At the MS2 level, IrCoPt6Si8 (Cm) (remark: doubtful: it includes the strain energy of another functional's geometry) shows an alloy formation enthalpy from the Cm parent compounds Pt3IrSi4 and Pt3CoSi4 of 2.145 meV/atom.